DFT results

1. monoclinic Ca$_6$Te$_2$S$_3$Se (C2, No. 5), in the Sr$_6$Te$_2$S$_3$Se lattice: PBE0-1/3 calculated bandgap 4.26 eV
2. NaAlSe2 (C2/c), +1.6% biaxial strain in the (001) plane, other dimensions held: PET-OMat-S+D3(BJ) (machine-learned potential) (remark: doubtful: it relaxed to a cell whose proportions differ from the given one's by over 8%) energy difference ΔE with respect to the unstrained lattice 2.316 meV atom⁻¹, average in-plane stress (tensile positive) 0.928 GPa
3. monoclinic ordered Sr$_{0.2}$Ca$_{0.8}$S (C2/m, No. 12): HSE12s calculated min. direct gap 4.043 eV
4. trigonal B$_3$GaAs$_4$ (P3m1, No. 156): r2SCAN+D4 (remark: doubtful: it includes the strain energy of another functional's geometry) ΔE$_f$ -0.02 eV/atom
5. monoclinic Mg$_6$IrRh$_2$Cu$_3$ (C2/m, No. 12), pressure: 3 GPa: DFT-r2SCAN cell volume per atom 14.4 Å³ per atom
6. ZnAsS (Pmn21): DFT-HSE06 electronic DOS in a window of about ±0.2 eV centered on the Fermi energy 0.266 states/eV per atom
7. Ga2SnI6 (R3): rVV10 ΔE$_f$ -0.83 eV/atom
8. orthorhombic RuWCN (Amm2, No. 38): SevenNet-0 (machine-learned potential) frequency of the lowest Γ-point optical mode (negative values denote imaginary frequencies) -94.51 1/cm